tetragonal Sc<sub>3</sub>RuPd<sub>2</sub> (P4/mmm, No. 123), neutral Sc on the Ru site, supercell size: 24 atoms / DFT-PBEsol / density of states within about 0.4 eV of the Fermi level 0.701 states/eV per atom
tetragonal Mn<sub>3</sub>Ni (I4/mmm, No. 139), (100)-oriented surface, thickness t = 8.7 Å / DFT-r2SCAN (remark: doubtful) / work function 4.2 eV
Y<sub>2</sub>PtAs<sub>2</sub>, film with its surfaces parallel to the (11-20) planes, slab thickness of about 8 Å, surface indexed in the ordered cell / DFT-r2SCAN / computed smallest direct gap 0.248 eV
tetragonal Pd<sub>4</sub>NiIn<sub>5</sub> (P4/mmm, No. 123), (110)-oriented surface, thickness t = 9.0 Å / DFT-PBEsol / computed band gap 0.0 eV
hexagonal titanium nitride (TiN) (P-62m, No. 189) / PBEsol+DMFT / largest lasting moment of a d shell in the paramagnet 0.191 μB / largest instantaneous moment of a d shell 1.460 μB / mass enhancement of the quasiparticles 1.198
tetragonal cadmium sulphide (CdS) (P4<sub>2</sub>/mnm, No. 136) / DFT-HSE06 / computed band gap 2.0 eV; vs experiment: CdS (hexagonal, P63mc): band gap = 2.42 eV
W2STe3 (Pmn21) / DFT-HSE06 / computed widest gap near the Fermi level 0.978 eV / computed gap between filled and empty levels 0.978 eV
monoclinic Hf<sub>3</sub>TiV<sub>2</sub>Ta<sub>4</sub>C<sub>10</sub> (Pm, No. 6) / r2SCAN+SOC (remark: doubtful: it includes the strain energy of another functional's geometry) / energy of mixing from Ti2VTa2C5 and Hf2VTa2C5 in the R3m structure 5.207 meV/atom
trigonal Ti<sub>2</sub>Ni<sub>3</sub>CuAl<sub>2</sub> (P3m1, No. 156), Pd dopant on a Ni site (next to 3 Al, 1 Cu, 3 Ni and 4 Ti), 1-in-12 replacement / DFT-HSE06 / density of states within about 0.4 eV of the Fermi level 0.378 states/eV per atom
orthorhombic In<sub>4</sub>NP<sub>2</sub>As (Amm2, No. 38) / DFT-r2SCAN / lattice constant a 4.044 Å / lattice constant b 8.147 Å / lattice constant c 11.46 Å
Fe3Pt4Ni2 (C2/m), (100) surface, 11.8 Å film / AM05 / magnetic moment 1.3 μB per atom
hexagonal Sc<sub>3</sub>PtZn<sub>3</sub>Si<sub>2</sub> (P-62m, No. 189) / DFT-HSE06 / density of states within about 0.2 eV of the Fermi level 0.283 states/eV per atom